Mg4ZnO5 (space group R-3m), neutral Mg vacancy (site 1 of 2), 40-atom cell, from the pure elements by DFT (LDA) (remark: doubtful: it includes the strain energy of another functional's geometry) => formation enthalpy 8.6 eV
Al6P5As (space group Pm, No. 6), neutral vacant aluminum site (VAl) (site 2 of 6), calculated in a cell of 24 atoms by DFT-PBEsol => mean outward displacement of first-shell atoms from the defect site -0.013 angstrom, largest displacement of a host atom 0.106 angstrom
Si2CGe (space group P3m1, No. 156), neutral lithium interstitial (Li_i), 32 atoms per supercell, pure elements as reference by PBEsol+D3 (remark: doubtful: it includes the strain energy of another functional's geometry) => formation enthalpy 0.6 eV
ScGa2AlO6 (space group R3), Mg substituting for Sc, 1 in 4 by WC => net spin magnetization integrated over the cell 0.952 μB, highest spin magnetic moment among all atomic sites 0.059 μB